DFT results

Compound & Space group & System & Theory & Specific surface energy [J m-2] \\
\hline
(001) KSb$_{2}$PO$_{12}$S$_{2}$ surface & P$\bar{1}$, triclinic & outermost layer O, subsurface S, 2 O, O and K & DFT-r2SCAN & 0.35 \\
Bi4SeS5 & C2/m & (11-2) surface, ending in Bi2S2 over SeS & r2SCAN+rVV10 & 0.34 \\
(101) SnGaMn surface & I4/mmm, tetragonal & outermost layer a half-occupied layer of Ga, subsurface a half-occupied layer of Mn, a half-occupied layer of Ga and Sn & DFT-r2SCAN & 1.08 \\
(100) Ru$_{2}$Ho$_{3}$Ge$_{3}$ surface & Cmcm, orthorhombic & outermost layer Ru2Ho3Ge3, subsurface Ru2Ho3Ge3 & DFT-r2SCAN & 1.75 \\